DFT results

1. Si-site C at the (011) twin boundary in NiSi (MnP structure type), most stable site, one solute atom per 0.66 nm²: r2SCAN shortest C-Ni distance from the solute 1.94 Å, q_Bader of the C solute -0.74 e, C solute Voronoi volume 10.1 Å3
2. C at an interstitial site of the Σ5 (210)[001] symmetrical tilt boundary in CsCl-structured NiAl, most stable site, one solute atom per 0.73 nm²: r2SCAN shortest C-Ni distance from the solute 2.03 Å, shortest C-Al distance from the solute 2.12 Å, q_Bader of the C solute -1.83 e, C solute Voronoi volume 7.7 Å3